The reaction Ru(EtCp)2 → Ru(EtCp)* + EtCp* (Ru(EtCp)2 = bis(ethylcyclopentadienyl)ruthenium) at a full inhibitor layer of acetic acid (bound by AcOH → C2H3O2* + ½ H2; 6.7 per nm²), less one molecule per cell, on bare Cu(111) slab (1.48 nm² of surface per supercell) was studied in r2SCAN+rVV10 (remark: an unconfirmed saddle; the inhibitors move aside, over an unknown barrier), where its partial charge of the reacting Cu atom at the transition state from Bader analysis equals 0.01 e and its partial charge of the reacting Ru atom at the transition state from Bader analysis equals 0.65 e.